At the r2SCAN meta-GGA level, K$_2$Fe$_2$AlGaH$_{12}$ (#5) ((001) plane strained biaxially by -1.5%) shows an electron effective mass m* of 1.37 m_0.

According to MACE-MPA-0 (machine-learned potential), BaCo$_3$Cu$_2$ (#191) has a Voigt–Reuss–Hill shear modulus of 33.22 GPa, a modulus of elasticity (Hill average) of 89.12 GPa, a stiffness matrix element C11 of 126.0 GPa, a stiffness matrix element C12 of 84.62 GPa, a stiffness matrix element C13 of 64.92 GPa and a stiffness matrix element C33 of 162.9 GPa.

According to rVV10, C$_{10}$H$_{12}$As$_2$ (#2) (remark: doubtful: two programs disagree under rVV10) has a hole effective mass m$_h$* harmonically averaged over directions of 3.735 m_0.

At the r2SCAN meta-GGA level, Ti$_5$Fe$_4$Rh (#123) (remark: doubtful) shows an isotropic aggregate V$_S$ of 3.187 km/s and an elastic-constant Debye temperature T$_D$ of 434.3 K.

At the PET-OMat-S (machine-learned potential) level, CaIn$_2$As$_2$ (#194) shows a bulk modulus of 44 GPa.

At the PET-OMAD-S (machine-learned potential) level, Ta$_2$WMoN$_4$ (#156) shows a formation enthalpy of -0.90 eV/atom.

At the GFN1-xTB (tight binding) level, NbS$_2$ (niobium disulfide) (#166) shows a mean atomic volume of 16.1 Å³ per atom.

According to DFT-LDA, AsCl5 (C2/m) (at 0.5 GPa) has an electron effective mass m* of 0.57 m_0.